clean (010)-oriented NiSi surface (Pnma convention, b shorter than a and c), N atom (in C6H18N3Sn; bonded to 2 C and Sn) of reacted Sn(NMe2)4 (split into C6H18N3Sn (on Ni and Si) and C2H6N (on Si)), at a coverage of 0.44/nm² by PBEsol ΔSCF on r2SCAN+rVV10 geometries (remark: its lab check passed, but had no case like this; the thin slab distorts; the surface is metastable, as it has a lower form; other products may be lower; a charge-transfer final state, so the main line may lie higher) => BE(N 1s) relative to the Fermi edge with single-line experimental calibration 398.12 eV
zircon-type ZrSiO₄, substitutional nitrogen impurity at the oxygen site (N_O), total magnetization (μB): 1 for q = +2, 0 for q = +1, metastable minimum for q = +1 by hybrid DFT (HSE06) (remark: one charge is never the lowest (negative U); the same atoms are lower as another defect; such barriers missed their lab check, and real ones can be far lower) => classical h⁺ capture barrier (CCD curve crossing, q_initial = +1) 0.02 eV, E_b (Marcus), hole capture, q = +1 0.01 eV
Zn6 cluster adsorbed on clean RuO₂(110), most stable horizontal arrangement by DFT (PBEsol) (remark: the slab's magnetism may be an artefact) => minimum Zn–Zn distance within the cluster 2.48 Å, distance to the nearest surface O atom 1.88 Å, overall charge state of the cluster from Bader charge analysis 3.40 e, total Hirshfeld spin moment of the cluster 0.0 μ_B, binding energy of the cluster to the surface, relative to the free cluster in the same frozen geometry (positive if bound) 9.16 eV
Al₂O₃ (amorphous, initially bare) after HCl adsorption to a surface coverage of 14.4 per square nanometer, 1.11 nm² surface cell by r2SCAN+rVV10 (remark: a rebuilt layer, which a real surface needn't reach; one patch of a glass that a learned potential made) => mean net atomic charge (Bader) before modification, surface Al that gains 1 added Cl neighbors 2.58 e, q_Al from Bader analysis, averaged over surface Al with 1 bonded added Cl, after modification 2.57 e, average backbond length to O before the modification for surface Al bound to 1 of the added Cl (intact backbonds only) 1.788 Å, mean Al–O back-bond length after modification, intact back bonds of surface Al bonded to 1 added Cl 1.839 Å
Ga3AlP4 in P-43m, Ti on Al's site, an ordered alloy by hybrid DFT (HSE06) => d_NN(Ti–P) at q = -1 2.45 Å, off-center distance of the Ti dopant, charge state -1 0.01 Å
hydrogen interstitial defect in amorphous In-Ga-Zn oxide of metal composition In:Ga:Zn = 2:1:3, 162-atom model no. 3, E_F = E_CBM, chemical potential from ½H₂ by DFT (r2SCAN) (remark: a learned potential made the glass; the activation energy is too high, to judge by measurements) => sum of the lowest formation energy and the long-range migration barrier, charge +1 -0.01 eV
O interstitial in low-density amorphous InGaZnO₄ (5.53 g/cm³), where the defect of charge 0 is a peroxide species, first O coordinated to Ga at 1.87 Å and Zn at 1.95 Å, second to Zn at 1.96 and 2.19 Å by DFT (r2SCAN) (remark: a learned potential made the glass; not checked against measurements, and a related check on crystals missed; a single hole may be bound too weakly; one site in one model; includes a lasting rearrangement of the glass; the holes would rather be in the valence band) => (-1/0) level's depth below the conduction band minimum 1.79 eV, (-1/0) level relative to the valence band maximum -0.29 eV
a single Al adatom on Mo(211) by transition-state theory on PBEsol with r2SCAN+rVV10's prefactor (remark: the same calculation in r2SCAN+rVV10 missed its lab check on barriers) => hopping rate per path in the easiest direction at 25 °C 310000 s⁻¹, hopping rate per path in the easiest direction at 100 °C 8.4e+06 s⁻¹, hopping rate per path in the easiest direction at 250 °C 3.7e+08 s⁻¹, hopping rate per path in the easiest direction at 400 °C 3e+09 s⁻¹
amorphous In-Ga-Zn oxide (In:Ga:Zn = 3:2:1), O atom (bonded to 1 In, 1 Ga and 1 Zn; 2.68 Å from the defect) at interstitial H (charge -1; as H on metal; nearest metals In at 1.9 Å, In at 1.9 Å, Zn at 2.3 Å, In at 2.7 Å and Ga at 3.3 Å) by HSE06 on r2SCAN geometries (remark: such values missed their lab check; a learned potential made the glass; usually not the lowest form at this charge) => NQCC C_Q for ¹⁷O 5.10 MHz
4H-silicon carbide, scandium–carbon defect pair (Sc_Si–Cᵢ), 4H polytype, charge 0, spin 1/2, on the quasi-cubic site of Si, about Cs symmetry, nucleus: Sc with 6 C at 2.09 to 2.61 Å, part of the defect, 2.34 Å from the atom with the most spin by r2SCAN on HSE06 geometries (remark: transition-metal guests' couplings missed their lab check) => a_iso(⁴⁵Sc) -22.6 MHz, anisotropic hyperfine constant b of ⁴⁵Sc (A∥ = a + 2b) 7.88 MHz
a-Si₃N₄ (4.3 F nm⁻², 4.3 NH nm⁻²), etch step (*N)3SiF + H(g) → (*N)2SiF• + *NH (H• breaking the Si-N back bond, from the N side), before the step the site Si has bonds of 1.58 (to F) and 1.73, 1.77 and 1.80 Å (to N), of which the 1.73 Å one breaks, 1.16 nm² slab cell by RPBE//r2SCAN+rVV10 (remark: not checked against measurements; its edge-sharing tetrahedra may be unusually reactive; one patch of a glass that a learned potential made; one site of one small amorphous model; other bonds change too; the surface is metastable, as it has a lower form) => reaction energy ΔE_r (product relative to isolated reactants) 1.08 eV
gas-phase reaction BF3(py) → BF3 + pyridine, py: pyridine by a collision-limit estimate on PBE0-D3(BJ) (remark: not checked against measurements) => log10(k∞,max/s⁻¹) at 200 °C 7.0, log10(k∞,max/s⁻¹) at 300 °C 8.9, log10(k∞,max/s⁻¹) at 400 °C 10.3